{"compound": "Bi4Sb2S2Te7", "space_group": "P1, no. 1", "system": "two-dimensional (2D) nanosheet, 2L", "method": "TASK", "remark": "doubtful", "ionization energy [eV]": 5.43}